Calculated properties

Crystal  Symmetry  System  Functional  Remark  Result
In₂Se₄Te  I4/m  conduction electrons  HSE06 + spin-orbit coupling  -  highest power factor over relaxation time (300 K) 7.5 ×10¹⁰ W/(m K² s); highest power factor over relaxation time (600 K) 24 ×10¹⁰ W/(m K² s); highest power factor over relaxation time (900 K) 44 ×10¹⁰ W/(m K² s)
HfSe₄Ti  P2/m  conduction electrons  HSE06 + spin-orbit coupling  -  highest power factor over relaxation time (with a coefficient of at least 100 microvolt per K, 300 K) 22 ×10¹⁰ W/(m K² s)
Ba₂Cu₂HfS₅  C2/m  holes  r2SCAN + spin-orbit coupling  The undoped crystal's own electrons and holes change the coefficient by 10 μV/K or more up to 10¹⁹ per cm³ at 600 K and up to 10²⁰ at 900 K, and the second set's often at heavier doping and lower temperature too. Those values, of which some even have their sign reversed, hang on the gap, and on giving electrons and holes the same relaxation time. r2SCAN usually makes a gap too narrow. HSE06 gives these bands a gap of 1.07 eV  highest power factor over relaxation time (300 K) 6.5 ×10¹⁰ W/(m K² s); highest power factor over relaxation time (600 K) 18 ×10¹⁰ W/(m K² s); highest power factor over relaxation time (900 K) 29 ×10¹⁰ W/(m K² s)
S₂Ti  P6₃mc  holes  HSE06 + spin-orbit coupling  -  highest power factor over relaxation time (300 K) 9.6 ×10¹⁰ W/(m K² s); highest power factor over relaxation time (600 K) 26 ×10¹⁰ W/(m K² s); highest power factor over relaxation time (900 K) 47 ×10¹⁰ W/(m K² s)
BiCuS₄Zr  Imma  conduction electrons  HSE06 + spin-orbit coupling  -  highest power factor over relaxation time (300 K) 5.1 ×10¹⁰ W/(m K² s); highest power factor over relaxation time (600 K) 14 ×10¹⁰ W/(m K² s); highest power factor over relaxation time (900 K) 23 ×10¹⁰ W/(m K² s)
AgInP2Se6  P-31c  electrons  r2SCAN + spin-orbit coupling  The undoped crystal's own electrons and holes change the coefficient by 10 μV/K or more up to 10¹⁸ per cm³ at 900 K, and the second set's often at heavier doping and lower temperature too. Those values hang on the gap, and on giving electrons and holes the same relaxation time. r2SCAN usually makes a gap too narrow. HSE06 gives these bands a gap of 1.42 eV  highest power factor over relaxation time (300 K) 2.5 ×10¹⁰ W/(m K² s); highest power factor over relaxation time (600 K) 7.6 ×10¹⁰ W/(m K² s); highest power factor over relaxation time (900 K) 12 ×10¹⁰ W/(m K² s)
C₆H₃KN₂O₄  Cc  conduction electrons  HSE06 + spin-orbit coupling  -  highest power factor over relaxation time (300 K) 8.5 ×10¹⁰ W/(m K² s); highest power factor over relaxation time (600 K) 17 ×10¹⁰ W/(m K² s); highest power factor over relaxation time (900 K) 21 ×10¹⁰ W/(m K² s)
Cu₂SSe₃SnZn  P1  conduction electrons  r2SCAN + spin-orbit coupling  The undoped crystal's own electrons and holes change the coefficient by 10 μV/K or more up to 10¹⁸ per cm³ at 600 K and up to 10¹⁹ at 900 K, and the second set's often at heavier doping and lower temperature too. Those values hang on the gap, and on giving electrons and holes the same relaxation time. r2SCAN usually makes a gap too narrow. HSE06 gives these bands a gap of 0.86 eV  highest power factor over relaxation time (300 K) 4.1 ×10¹⁰ W/(m K² s); highest power factor over relaxation time (600 K) 13 ×10¹⁰ W/(m K² s); highest power factor over relaxation time (900 K) 24 ×10¹⁰ W/(m K² s)
AsDy  Fm-3m  holes  HSE06  -  highest power factor over relaxation time (300 K) 1.9 ×10¹⁰ W/(m K² s); highest power factor over relaxation time (600 K) 5.8 ×10¹⁰ W/(m K² s); highest power factor over relaxation time (900 K) 10 ×10¹⁰ W/(m K² s)
AsCdGePSn  P1  conduction electrons  HSE06 + spin-orbit coupling  -  highest power factor over relaxation time (with a coefficient of at least 100 microvolt per K, 300 K) 5.9 ×10¹⁰ W/(m K² s); highest power factor over relaxation time (with a coefficient of at least 100 microvolt per K, 600 K) 24 ×10¹⁰ W/(m K² s)
tetragonal BaC₂  -  conduction electrons  r2SCAN + spin-orbit coupling  -  highest power factor over relaxation time (300 K) 7.4 ×10¹⁰ W/(m K² s); highest power factor over relaxation time (600 K) 21 ×10¹⁰ W/(m K² s); highest power factor over relaxation time (900 K) 38 ×10¹⁰ W/(m K² s)
AuPSi  R3m  conduction electrons  HSE06 + spin-orbit coupling  -  highest power factor over relaxation time (with a coefficient of at least 100 microvolt per K, 300 K) 9.4 ×10¹⁰ W/(m K² s)